HSE gives orthorhombic magnesium germanium nitride [Pna21, #33] an average volume per atom of 12 A^3/atom.
r²SCAN gives Y5Si3C [P63/mcm, #193] an average volume per atom of 22 A^3/atom.
r2SCAN+rVV10 predicts that NaPb4S5 [Immm, #71] has an average volume per atom of 25 A^3/atom.
r²SCAN predicts that Ge5Te6 [C2/c] has an average volume per atom of 32 A^3/atom.